Sc2BSi2 [I4/mmm] was studied in PET-OMAD-S (machine-learned potential), where its wavenumber of the lowest-lying optical phonon at the Brillouin zone centre (negative if imaginary) equals -54.25 cm-1.